Computed values

formula & space group & case & functional & result \\
\hline
silicon monotelluride (SiTe) & Cmc2$_1$ & - & AMSET without the carriers' screening of phonons (r2SCAN's bands fitted to HSE06's, with spin-orbit coupling) & Seebeck coefficient calculated with AMSET at 600 K and a hole concentration of 10¹⁹ cm⁻³ 498 μV/K; polar optical phonon scattering rate of holes in the pure crystal at 600 K 79.4 per ps; polar optical phonon (POP) fraction of intrinsic hole scattering at 600 K 79 %; p-type conductivity at p = 10¹⁹ cm⁻³ and 600 K (AMSET) 30 S/cm \\
bismuth telluride (Bi$_2$Te$_3$) & R$\bar{3}$m & - & AMSET without the carriers' screening of phonons (r2SCAN's bands fitted to HSE06's, with spin-orbit coupling) & Seebeck coefficient calculated with AMSET at 600 K and a hole concentration of 10¹⁹ cm⁻³ 182 μV/K; polar optical phonon scattering rate of holes in the pure crystal at 600 K 84.5 per ps; polar optical phonon (POP) fraction of intrinsic hole scattering at 600 K 68 %; p-type conductivity at p = 10¹⁹ cm⁻³ and 600 K (AMSET) 239 S/cm \\
CsPN$_2$ & Cmce & temperature: 600, bands: hse06, carriers: holes, doping: 19 & AMSET without the carriers' screening of phonons (r2SCAN's bands fitted to HSE06's, with spin-orbit coupling) & Seebeck coefficient calculated with AMSET at 600 K and a hole concentration of 10¹⁹ cm⁻³ 496 μV/K; (S²σ)_max for hole doping (AMSET, T = 600 K) 3.8 μW/(cm K²); peak thermoelectric power factor (PF) for holes along the most favorable axis calculated with AMSET at 600 K 10.3 μW/(cm K²); p-type power factor anisotropy at 600 K (AMSET, best-axis peak over worst-axis value at the same doping) 1000; peak p-type ZT at 600 K with an assumed lattice thermal conductivity 0.20 \\
ordered BeTe$_{0.6}$Se$_{0.4}$ & C2 & temperature: 600, bands: hse06, carriers: holes, doping: 19 & AMSET without the carriers' screening of phonons (r2SCAN's bands fitted to HSE06's, with spin-orbit coupling) & Seebeck coefficient calculated with AMSET at 600 K and a hole concentration of 10¹⁹ cm⁻³ 362 μV/K; (S²σ)_max for hole doping (AMSET, T = 600 K) 18.4 μW/(cm K²); peak thermoelectric power factor (PF) for holes along the most favorable axis calculated with AMSET at 600 K 19.6 μW/(cm K²); p-type power factor anisotropy at 600 K (AMSET, best-axis peak over worst-axis value at the same doping) 1.1; peak p-type ZT at 600 K with an assumed lattice thermal conductivity 0.69 \\